Ar migration in bulk Rh; r2SCAN (remark: this method missed its lab check); energy difference between substitutional Ar and the most stable state of Ar there: 0.00 eV; relative energy of the substitutional Ar–vacancy pair on Rh sites, referenced to the most stable Ar state there: 0.36 eV